Computed values

Q: What does HSE06-D3(BJ)//r2SCAN+rVV10 give for the reaction Hf* + 4 F* + Hhfac(g) → Hf vacancy + HfF3(hfac)(g) + HF(g) at a top Hf atom (originally bonded to 6 F; already out on the surface, 6.3 Å from its lattice site) on fluorinated m-HfO₂(-111), F areal density 18.3 × 10¹⁴ cm⁻² (in a rebuilt form of the surface, 1.31 nm² cell) (remark: r2SCAN+rVV10 missed its lab check on which materials etch; the surface has many rebuilt forms, and lower ones may exist; the surface is metastable, as it has a lower form)?
A: The net reaction energy per atom removed is 2.35 eV.